Calculated properties

gallium(III) phosphide (GaP), V_P defect, charge 0, spin 1/2, about Cs symmetry, nucleus: P with 4 Ga at 2.35 to 2.38 Å, 4.57 Å from the atom with the most spin, mean of 2 alike by DD-PBE0 on HSE06 geometries (remark: this charge is never the stable one; the isotropic part lacks core polarization) → isotropic ³¹P hyperfine coupling constant 93.6 MHz, anisotropic part of the ³¹P hyperfine tensor, (A∥ − a_iso)/2 12.0 MHz